First-principles data

r2SCAN gives ilmenite NaBiO3 [No. 148] (at 300 K) a third- to second-order force ratio F_3/F_2 in percent at classical thermal displacements of 16, a four-phonon share of heat-carrying phonon scattering in per cent of 8 and a percentage of κ_lat carried by phonon coherences of 4. r²SCAN+SOC predicts that holes in YScO3 [P63/mmc] has a Seebeck coefficient (1e+18 cm⁻³ doping, 900 K) of 826 μV/K, a Seebeck coefficient (1e+19 cm⁻³ doping, 900 K) of 628 μV/K, a Seebeck coefficient (1e+20 cm⁻³ doping, 900 K) of 430 μV/K and a Seebeck coefficient (1e+21 cm⁻³ doping, 900 K) of 240 μV/K. HSE06 gives triclinic Ag3Zr2F14 [No. 2] an optical dielectric constant of 2.74, a refractive index (RI) of 1.66, a birefringence of 0.180, a sub-bandgap reflectance of 0.061 and an optical polarizability of 24.9 Å³ per formula unit. r²SCAN+rVV10 gives vacancy-ordered double perovskite Cs2TiCl6 (at 300 K) a median mean free path Λ of thermal energy carriers of 12 nm, a median group velocity of heat-carrying phonons of 1.6 km s⁻¹ and a κ-weighted median phonon relaxation time of 7.1 ps. r2SCAN gives orthorhombic SrAlB3O7 [No. 67] (at 300 K) a grain-interior phonon thermal conductivity parallel to a at 100 nm grain size of 8.1 W/m·K, a lattice thermal conductivity along the b axis within a single 100 nm grain of 7.4 W/m·K and a single-grain lattice thermal conductivity κ_l (c axis, 100 nm grain) of 7.3 W/m·K. r²SCAN+SOC predicts that SrCu2GeS4 [P3221] has an a-axis Seebeck coefficient α_a (undoped, T = 900 K) of -314 μV/K and a Seebeck coefficient along c at zero doping and T = 900 K of -740 μV/K. r²SCAN+SOC gives n-type carriers in monoclinic CsHS2O6F2 [No. 15] a Seebeck coefficient (1e+18 cm⁻³ doping, 900 K) of -565 μV/K, a Seebeck coefficient (1e+19 cm⁻³ doping, 900 K) of -368 μV/K and a Seebeck coefficient (1e+20 cm⁻³ doping, 900 K) of -181 μV/K. r²SCAN+U+rVV10 gives Mn5CrO12 [C2/m] (at 600 K) a 50% thermal conductivity accumulation frequency at 100 nm grain size of 172 1/cm and a 90% thermal conductivity accumulation frequency at 100 nm grain size of 356 1/cm. r²SCAN+SOC predicts that orthorhombic La2Te2S [No. 36] has an undoped electrical conductivity over relaxation time at 900 K of 0.0012 ×10¹⁸ per Ω m s. r2SCAN predicts that hexagonal Ta2N [No. 162] has a percentage lattice strain Δa/a at 1% volume dilatation of 0.34 and a linear strain along c (%) per 1% increase in volume of 0.31. r2SCAN predicts that cubic ordered Mg0.75Zn0.25O [No. 221] (remark: without LO-TO splitting) has an ω_max(Γ) of 534 1/cm. r2SCAN gives tetragonal Ta2Co2GaSb [No. 122] a maximum phonon wavenumber of 331 1/cm, a zone-center wavenumber ν_LO of the highest longitudinal mode of 331 1/cm, an average phonon frequency ⟨ω⟩ of 194 1/cm, a Debye temperature from the first moment of the phonon density of states of 372 K, a largest phonon band gap of 0 1/cm and a zero-point energy (ZPE) of 36.0 meV atom⁻¹. r2SCAN gives β-BaP2O6 (at 600 K) a lattice contribution to the thermal conductivity of 1.1 W/m·K, a phonon thermal conductivity of the isotopically pure crystal of 1.2 W/m·K, a phonon thermal conductivity for a grain size of 100 nm of 1.1 W/m·K, a phonon thermal diffusivity D_ph of 0.45 mm²/s, a volumetric specific heat at constant volume of 2.52 MJ/(m³ K) and a heat-capacity-weighted anharmonic linewidth-to-frequency ratio in percent of 4.7. PBEsol+U gives CrVO4-type VPO4 [No. 63] (remark: without LO-TO splitting) an ω_max(Γ) of 1112 1/cm. r²SCAN+SOC predicts that electrons in HfCoAs [Pnma] (remark: The undoped crystal's own electrons and holes change the coefficient by 10 μV/K or more up to 10²⁰ per cm³ at 300 K, up to 10²¹ at 600 K and up to 10²¹ at 900 K, and the second set's often at heavier doping and lower temperature too. Those values hang on the overlap, and on giving electrons and holes the same relaxation time. r2SCAN can close a real gap. HSE06 gives these bands no gap) has a Seebeck coefficient (1e+18 cm⁻³ doping, 900 K) of -44 μV/K, a Seebeck coefficient (1e+19 cm⁻³ doping, 900 K) of -44 μV/K, a Seebeck coefficient (1e+20 cm⁻³ doping, 900 K) of -49 μV/K and a Seebeck coefficient (1e+21 cm⁻³ doping, 900 K) of -75 μV/K. r2SCAN predicts that tetragonal KNaNdNbO5 [No. 129] has a V/N of 15.1 Å3/atom.